[r2SCAN+rVV10] Ni₄Pd₃Co₂ (space group C2/m, No. 12): electronic DOS in a window of about ±0.2 eV centered on the Fermi energy = 0.887 states/eV per atom, spin polarization near the Fermi level = -73.44 %, largest on-site spin moment = 2.123 μB
[DFT-PBEsol] vanadium(IV) oxide (010) (space group P1̄, No. 2), 5.0 Å thick film: specific surface energy = 0.5 J m⁻²
[PBEsol+D3(BJ)] Zn₂MgO₃ (110) (space group C222₁, No. 20), 12.9 Å thick film: E_vac − E_VBM = 6.1 eV
[TM] ZrPtNi4 (space group F-43m): formation energy from the elements = -0.5 eV per atom
[BEEF-vdW] PtIrLa₃ (space group C2/m, No. 12), point defect Cu_Pt, 1 of 6 replaced (remark: doubtful: it includes the strain energy of another functional's geometry): energy of substitution = 2.2 eV
[PBEsol+D3(BJ)] demicheleite-(Cl) (bismuth thiochloride) (space group Pnma, No. 62), point defect Ge_Bi, 1 of 8 replaced: net spin magnetic moment per cell = 1 μB, largest on-site spin moment = 0.171 μB
[DFT-r2SCAN] tin(IV) oxide (space group I4₁/amd, No. 141): ρ_calc = 2.898 g cm⁻³, nearest-neighbor distance averaged over all atoms = 1.914 angstrom, average distance d_avg from Sn to the 4 nearest atoms = 1.914 angstrom; vs experimental value: SnO2 (tetragonal, P42/mnm): density 6.9 g/cm³
[EAM (force field)] CuAu₂Ag₇ (space group Pm, No. 6): G_VRH = 34.30 GPa, E_Hill = 93.41 GPa, maximum zone-centre vibrational frequency of the computational cell = 177.0 1/cm, Poisson's ratio (Hill) = 0.362, longitudinal wave speed cL in a polycrystal = 3.602 km/s, isotropic aggregate VS = 1.676 km/s
[DFT-r2SCAN] HgCd₂Se₂Te (010) (space group Cm, No. 8), 6.6 Å thick film: electron affinity χ = 4.1 eV
[DFT-r2SCAN] MgMoN2 (space group P63/mmc), Cu substituting for Mo, 1 in 8: length of lattice vector a = 2.925 angstrom, unit-cell edge length c = 10.47 angstrom, mean dopant–neighbour distance over the 6 closest atoms = 2.183 angstrom, ΔV_atom/V_atom = 0.576 %
[DFT-r2SCAN] GaRh₃Sc₂ (101̄0) (space group P3̄m1, No. 164), 11.4 Å thick film: nearest-neighbor distance averaged over all atoms = 2.609 angstrom, slab thickness between the outermost nuclei = 10.23 angstrom, shortest interatomic contact = 2.526 angstrom
[DFT-HSE06] BiTeS (010) (space group C2/m, No. 12), 4.3 Å thick film: theoretical band gap Eg = 0.7 eV
[PET-OMat-S (machine-learned potential)] Cu3SbTeS3 (space group Cm): excess enthalpy over a mechanical mixture of I4̄2m Cu₃SbS₄ and I4̄2m Cu₃SbTe₄ = 21.53 meV atom⁻¹
[DFT-r2SCAN] Cs2K4IBr5 (space group Cmmm): θD from elastic constants = 136.6 K
[DFT-HSE06] L12 Pt₃Ti, point defect Ru_Ti, 1 of 8 replaced: spin polarization near the Fermi level = -20.95 %, net spin magnetic moment per cell = 4.878 μB, largest on-site spin moment = 2.984 μB
[PET-OMat-S (machine-learned potential)] Al₈Cu₂Ag₂PtNi₃ (space group Fmm2, No. 42): average volume per atom = 14 Å3/atom
[DFT-PBEsol] Cd₅SSeTe₃ (space group P1, No. 1), point defect Ga_Cd (next to 1 S, 2 Se and 1 Te), 1 of 15 replaced: theoretical E_LUMO − E_HOMO = 0.000 eV
[r2SCAN+rVV10] CuCo₂Hf₃ (space group P4/mmm, No. 123), point defect Pd_Cu, 1 of 4 replaced: electronic DOS in a window of about ±0.4 eV centered on the Fermi energy = 0.612 states/eV per atom, spin polarization near the Fermi level = 26.59 %, net spin magnetic moment per cell = 7.115 μB, largest on-site spin moment = 1.505 μB
[PET-OMAD-S (machine-learned potential)] MgCd2ZnS4 (space group P-42m): average volume per atom = 23 Å3/atom
[DFT-HSE06] GaPt₂Fe (100) (space group I4/mmm, No. 139), 7.8 Å thick film (remark: doubtful: it includes the strain energy of another functional's geometry): specific surface energy = 1.8 J m⁻²
[PBEsol+D3(BJ)] Ga4Al2P3Sb3 (space group Pm): theoretical E_LUMO − E_HOMO = 0.065 eV
[DFT-HSE06] Sc3In2Se6 (space group C2/m), (010) surface, 11.5 Å film: theoretical band gap Eg = 0.0 eV
[TASK] cadmium monoxide (space group Fm3̄m, No. 225) (remark: doubtful: the average over energy may be far from the value at the Fermi level itself, and can even change the other way): electronic DOS in a window of about ±0.4 eV centered on the Fermi energy = 0.034 states/eV per atom
[PET-MAD-S 1.6 (machine-learned potential)] Y4CuIn (space group P21/m): average volume per atom = 27 Å3/atom